Calculated properties

According to r2SCAN+D3(BJ), GaBiSe<sub>2</sub>Te (P3m1) (biaxially strained by +0.8% in the (0001) plane) has an ε<sub>⊥</sub> (normal to the (0001) plane) of -0.594 %.
At the TM level, TaFePt<sub>2</sub> (I4/mmm) (all spins aligned parallel) shows a total magnetic moment per atom of 0.58 μB per atom.